DFT results

## monoclinic ReLi₂Na₃O₆ in C2
PBEsol results
length of lattice vector a: 5.392 Å
lattice constant b: 9.460 Å
cell parameter along the c axis: 5.531 Å